Computed values

compound, symmetry, theory, result
CuSnF6, C2/c, r2SCAN+U, formation energy per atom -2.4 eV per atom
C20H36Sn2, P-1, r2SCAN+rVV10, elastic constant C44 5.9 GPa; elastic constant C55 8.4 GPa; elastic constant C66 6.8 GPa; elastic constant C14 -0.1 GPa; elastic constant C15 2.6 GPa; elastic constant C16 -4.8 GPa
AlRu2P, "P4/mmm, No. 123", r²SCAN, Im ε_inter at ħω = 0.5 eV 21; Im ε_inter at ħω = 0.75 eV 11; Im ε_inter at ħω = 1 eV 8.1; Im ε_inter at ħω = 1.25 eV 7.5; Im ε_inter at ħω = 1.5 eV 8.4; Im ε_inter at ħω = 2 eV 11
Ba2SrBi2, P-3m1, r2SCAN+rVV10, absolute value of eQV_zz/h at the strontium nucleus 25.1 MHz; Sr NQR frequency ν_NQR (highest line) 4.18 MHz; main component Vzz of the EFG tensor at Bi -5.71 ×10²¹ V/m²; bismuth electric field gradient (EFG) asymmetry parameter 0.00; absolute value of eQV_zz/h at the bismuth nucleus 58.2 MHz; Bi NQR frequency ν_NQR (highest line) 9.71 MHz
Pd6TiLa, "P4/mmm, No. 123", r²SCAN, "plasma frequency 3.44 eV; r.m.s. Fermi speed 5.53 ×10⁵ m/s; electrical resistivity times electron MFP 25.4 ×10⁻¹⁶ Ω m²; ωp,min 3.42 eV; largest principal plasma frequency 3.50 eV; resistivity–mean free path product along the best axis 23.9 ×10⁻¹⁶ Ω m²"
Sn3GaPt4Ca2, "P-4m2, No. 115", r²SCAN, average Ca Bader charge 1.47 e; average Pt Bader charge -1.27 e; average Ga Bader charge 0.47 e; average Sn Bader charge 0.56 e
C8H7ClN2, "C2/c, No. 15", r2SCAN+rVV10, computed min. direct gap 3.47 eV
Pd5Mg4Ca, "P4/mmm, No. 123", r²SCAN, average Ca Bader charge 1.30 e; average Mg Bader charge 1.58 e; average Pd Bader charge -1.52 e
NpNaGeO5, "C2/c, No. 15", r²SCAN, formation energy per atom -2.5 eV per atom
Y2Ba2O5, "P4/mmm, No. 123", r2SCAN shifted to the HSE06 gap, static index of refraction (electronic only) 1.93; electronic dielectric constant 3.71; 589 nm refractive index 1.97; static electronic birefringence 0.042; optical birefringence at 589 nm 0.051; Abbe no. 33
MnK2GeTe4, "I-42m, No. 121", HSE06, computed min. direct gap 1.42 eV; computed Eg (with SOC) 1.09 eV
Rh2Y6Ge, "Immm, No. 71", r²SCAN, "plasma frequency 1.83 eV; r.m.s. Fermi speed 2.48 ×10⁵ m/s; electrical resistivity times electron MFP 39.1 ×10⁻¹⁶ Ω m²; ωp,min 1.55 eV; largest principal plasma frequency 2.07 eV; resistivity–mean free path product along the best axis 29.6 ×10⁻¹⁶ Ω m²"